Calculated properties

When skippenite (Bi2TeSe2) [R-3m] is calculated with HSE06 with spin–orbit coupling, the intrinsic carrier density at 300 K is 8.3e+16 cm⁻³, the intrinsic carrier density at 600 K is 2.4e+18 cm⁻³ and the intrinsic carrier density at 900 K is 1.1e+19 cm⁻³.
We ran r²SCAN with spin–orbit coupling on hole carriers in LiYCu2P2 (lithium yttrium copper phosphide) [P-3m1, no. 164] (remark: The undoped crystal's own electrons and holes change the coefficient by 10 μV/K or more up to 10²⁰ per cm³ at 300 K, up to 10²¹ at 600 K and up to 10²¹ at 900 K, and the second set's often at heavier doping and lower temperature too. Those values, of which some even have their sign reversed, hang on the overlap, and on giving electrons and holes the same relaxation time. r2SCAN can close a real gap. HSE06 gives these bands no gap) and found that its maximum power factor divided by relaxation time at 300 K is 3.7 ×10¹⁰ W/(m K² s), its maximum power factor divided by relaxation time at 600 K is 11 ×10¹⁰ W/(m K² s) and its maximum power factor divided by relaxation time at 900 K is 18 ×10¹⁰ W/(m K² s).
We ran r2SCAN meta-GGA on the Ti-Pd-Al compound TiPd4Al5 [P4/mmm, no. 123] and found that its phonon free energy F_ph(50 K) is 36 meV atom⁻¹, its phonon free energy F_ph(100 K) is 33 meV atom⁻¹, its phonon free energy F_ph(200 K) is 17 meV atom⁻¹, its phonon free energy F_ph(298 K) is -10 meV atom⁻¹, its phonon free energy F_ph(600 K) is -134 meV atom⁻¹ and its phonon free energy F_ph(1000 K) is -357 meV atom⁻¹.
We ran r2SCAN meta-GGA on Zr6CoGa2 [P-62m] and found that its Zr RMS displacement per axis at 298 K is 0.080 Å, its Co RMS displacement per axis at 298 K is 0.086 Å and its Ga RMS displacement per axis at 298 K is 0.093 Å.
When BaGa2B2O7 [Cmcm] (at 300 K) is calculated with r2SCAN meta-GGA, the κ_lat is 3.9 W m⁻¹ K⁻¹, the κ_lat without phonon-isotope scattering is 3.9 W m⁻¹ K⁻¹, the phonon thermal conductivity κ_ph in grains of size 100 nm is 2.9 W m⁻¹ K⁻¹, the lattice thermal diffusivity is 1.8 mm²/s, the constant-volume heat capacity is 2.21 MJ/(m³ K) and the heat-capacity-weighted anharmonic phonon linewidth as a percentage of frequency is 2.4.
When the O 1s core level of cubic BaSnO3 [Pm-3m] (reference: IrO2, in space group 136) is calculated with r2SCAN meta-GGA, the binding energy with respect to the top of the valence band is 527.91 eV, the XPS chemical shift is -2.09 eV, the core-level shift in the initial-state approximation is -3.63 eV and the screening contribution to the core-level shift is 1.54 eV.
We ran HSE06 with spin–orbit coupling on free carriers (electrons) in MoSe6Te2W3 [P-6m2, no. 187] and found that its S (600 K, doping 1e+18 cm⁻³) is -673 uV/K, its S (600 K, doping 1e+19 cm⁻³) is -474 uV/K, its S (600 K, doping 1e+20 cm⁻³) is -278 uV/K and its S (600 K, doping 1e+21 cm⁻³) is -98 uV/K.
We ran HSE06 with spin–orbit coupling on free carriers (electrons) in CuGaSSe [I2_12_12_1, no. 24] and found that its S (600 K, doping 1e+18 cm⁻³) is -350 uV/K, its S (600 K, doping 1e+19 cm⁻³) is -168 uV/K and its S (600 K, doping 1e+20 cm⁻³) is -53 uV/K.
When free carriers (electrons) in CaF8O2V2 [C2/m, no. 12] is calculated with HSE06 with spin–orbit coupling (remark: The electrons are so heavy that they may hop rather than move in bands, which the calculation assumes), the S (300 K, doping 1e+18 cm⁻³) is -796 uV/K, the S (300 K, doping 1e+19 cm⁻³) is -598 uV/K, the S (300 K, doping 1e+20 cm⁻³) is -400 uV/K and the S (300 K, doping 1e+21 cm⁻³) is -208 uV/K.
We ran HSE06 with spin–orbit coupling on AlBMo MAB phase [Cmcm, no. 63] and found that its σ/τ (undoped, 300 K) is 200 ×10¹⁸ per Ω m s, its σ/τ (undoped, 600 K) is 200 ×10¹⁸ per Ω m s and its σ/τ (undoped, 900 K) is 200 ×10¹⁸ per Ω m s.
When Sr2ZnSbAs [Cmc21] is calculated with r²SCAN+rVV10 and r²SCAN, the maximum squared thickness-shear coupling factor is 1.6 %, the highest transverse thin-film piezoelectric coefficient e_31,f is 0.43 C m⁻² and the max. energy harvesting FoM is 1.2 GPa.
When BaO4SiSr [P2_12_12_1, no. 19] (temperature: 600 K) is calculated with r2SCAN meta-GGA, the a-axis phonon thermal conductivity κ_ph is 1.0 W m⁻¹ K⁻¹, the b-direction phonon thermal conductivity k_ph is 1.2 W m⁻¹ K⁻¹ and the κ_L,c is 0.97 W m⁻¹ K⁻¹.
We ran r2SCAN meta-GGA on HfNa2O7Si2 [P-1, no. 2] and found that its mean vibrational wavenumber of the Na sublattice is 169 cm^-1, its mean vibrational wavenumber of the Hf sublattice is 163 cm^-1, its mean vibrational wavenumber of the Si sublattice is 599 cm^-1 and its mean vibrational wavenumber of the O sublattice is 489 cm^-1.
When A-type O3Pr2 [P-3m1, no. 164] (temperature: 600 K) is calculated with r2SCAN meta-GGA, the phonon thermal conductivity in the a direction inside one 100 nm grain is 2.2 W m⁻¹ K⁻¹, the intragrain lattice thermal conductivity along b for a grain size of 100 nm is 2.2 W m⁻¹ K⁻¹ and the lattice contribution to the thermal conductivity along c within one grain of size 100 nm is 2.0 W m⁻¹ K⁻¹.
We ran r²SCAN+rVV10 on TeS2 [R-3m] (remark: has imaginary modes; without LO-TO splitting) and found that its highest optical phonon frequency at Γ is 296 cm^-1.
We ran r²SCAN+U on Sr2MnGe2O7 [P-421m] and found that its Sr RMS displacement per axis at 0 K is 0.045 Å, its Mn RMS displacement per axis at 0 K is 0.046 Å, its Ge RMS displacement per axis at 0 K is 0.038 Å and its O RMS displacement per axis at 0 K is 0.065 Å.
When C6H6N4S2 [P21/c] is calculated with r²SCAN+rVV10, the C RMS displacement per axis at 298 K is 0.142 Å, the H RMS displacement per axis at 298 K is 0.234 Å, the N RMS displacement per axis at 298 K is 0.159 Å and the S RMS displacement per axis at 298 K is 0.166 Å.
When Fe2InSnO6 (iron indium tin oxide) [P1, no. 1] (temperature: 300 K) is calculated with r²SCAN+U, the phonon frequency at which cumulative κ_lat reaches 50% of the total is 61 cm^-1 and the phonon frequency at which cumulative κ_lat reaches 90% of the total is 156 cm^-1.
We ran r2SCAN meta-GGA on MgTiN2 [Pnma] and found that its phonon free energy F_ph(50 K) is 79 meV atom⁻¹, its phonon free energy F_ph(100 K) is 79 meV atom⁻¹, its phonon free energy F_ph(200 K) is 74 meV atom⁻¹, its phonon free energy F_ph(298 K) is 63 meV atom⁻¹, its phonon free energy F_ph(600 K) is -5 meV atom⁻¹ and its phonon free energy F_ph(1000 K) is -148 meV atom⁻¹.
We ran r2SCAN meta-GGA on MgGaAlTe4 (magnesium gallium aluminum telluride) [I-4, no. 82] (remark: signs depend on the cell's orientation) and found that its second-harmonic generation coefficient d14 is 50.9 pm/V and its second-harmonic generation coefficient d31 is -9.94 pm/V.
We ran r2SCAN meta-GGA on In2SnO5 (indium tin oxide) [Cmcm, no. 63] and found that its In RMS displacement per axis at 298 K is 0.067 Å, its Sn RMS displacement per axis at 298 K is 0.062 Å and its O RMS displacement per axis at 298 K is 0.090 Å.
When the Y-Pd-In compound Y2Pd2In [P4/mbm, no. 127] is calculated with r2SCAN meta-GGA, the mean vibrational wavenumber of the Y sublattice is 125 cm^-1, the mean vibrational wavenumber of the Pd sublattice is 100 cm^-1 and the mean vibrational wavenumber of the In sublattice is 89 cm^-1.
We ran r²SCAN+U on LiNbO3-type FeO3Sc and found that its percent a-axis strain at 1% volumetric strain is 0.27 and its percent change in lattice parameter c per 1% change in volume is 0.47.
When GeIrP [Pmn2_1, no. 31] (temperature: 600 K) is calculated with r2SCAN meta-GGA, the phonon frequency at which cumulative κ_lat reaches 50% of the total is 84 cm^-1 and the phonon frequency at which cumulative κ_lat reaches 90% of the total is 160 cm^-1.